Calculated properties

## gaseous ZnCl(NEt2), name: chloro(diethylamido)zinc
ωB97M-V without VV10//ωB97X-D3(BJ) results
remark: not checked against measurements
mean electronic polarisability at zero frequency: 14.6 Å³

## tungsten replacing aluminum at a Σ5 (310)[001] symmetrical tilt boundary in CsCl-structured NiAl, boundary loaded with 1.29 solute atoms per nm²
RPBE results
remark: not checked against measurements
segregation energy at the most favourable site relative to the corresponding bulk NiAl site, negative if bound: -0.30 eV

## gas-phase dissociative electron attachment e⁻ + Ti(NH2)2(NMe2) → Ti(NH2)(NMe2)⁻ + NH2
CCSD(T)//ωB97X-D3(BJ) results
remark: not checked against measurements; spin-contaminated
thermodynamic threshold (T = 0 K): 3.79 eV

## gaseous NiCl2(OMe2), name: dichloro(dimethyl ether)nickel
ωB97M-V//ωB97X-D3(BJ) results
multiplicity of the electronic ground state: 3

## amorphous fluorinated silicon oxide (SiOF) with 7 at.% fluorine (simulation cell Si$_{36}$F$_{8}$O$_{68}$), one N2 molecule, at the diffusion-path bottleneck for a single cell, surrounding ring of 9 Si and 9 O, nearest atom of the undisturbed glass 1.68 Å from the centre, closest gas–glass pair N–F at 2.48 Å
PBE0-D3(BJ) on r2SCAN+rVV10 geometries results
remark: not checked against measurements; the glass is a bond-switching model
percolation barrier for permeation through the glass, measured from the free gas: 1.00 eV
diffusion barrier (highest point on the lowest-barrier path through the glass, relative to the lowest-energy site): 1.27 eV

## amorphous In-Zn oxide (In:Zn = 1:1), Zn atom (bonded to 5 O at 1.98 to 2.30 Å), defect-free, quenched sample 2
DFT (r2SCAN) results
remark: such values missed their lab check; a learned potential made the glass; the sign means little, as η is near 1
QCC C_Q for Zn-67: -14.7 MHz
quadrupolar asymmetry: 0.93

## free pair of neutral boron and phosphorus atoms, most stable electronic state found, E = 0 for the dissociated atoms
scalar-relativistic MP2 results
remark: not checked against measurements; less sure, as one determinant describes the pair poorly
interaction potential at an internuclear distance of 0.15 Å: 3018.1 eV

## Ruddlesden-Popper Sr2TiO4 with 2 La for Sr and 2 Sc for Ti in 4 formula units, lowest arrangement found, stress-free, space group Pc, the ideal Ruddlesden-Popper cell's axes a ≤ b
DFT-PBEsol results
remark: the same calculation in PBEsol on the r2SCAN+rVV10 structure missed its lab check
optical dielectric constant along the a axis: 4.73
ε$_{∞}$ along b: 4.73
electronic (ion-clamped) permittivity along c: 4.63